First-principles data

ZrGe (#225), element: Ge
functional: PBEsol, harmonic
root-mean-square displacement of Ge along one axis at 298 K by PBEsol: 0.070 Å

Pd₂YGe₂ (#139), element: Ge
functional: PBEsol, harmonic
root-mean-square displacement of Ge along one axis at 298 K by PBEsol: 0.092 Å